Computed values

Q: What does PBEsol on HSE06 geometries give for interstitial O complexed with interstitial O in α-alumina (space group R-3c) (q = +1, S = 1/2, approximately C1 symmetry)?
A: The net spin magnetization summed over all Al sites is 0.01 electrons and the net spin magnetization summed over all O sites is 0.99 electrons.